Computed values

Compound, Space group, Method, Computed band gap [eV]
KUSe3S, No. 11, hybrid DFT (HSE06), 1.6
BiCo3O8, No. 12, hybrid DFT (HSE06), 2.4
Bi2B8O15, P21, DFT (r2SCAN), 5.1
RbBaMnO4, Pnma, hybrid DFT (HSE06), 3.5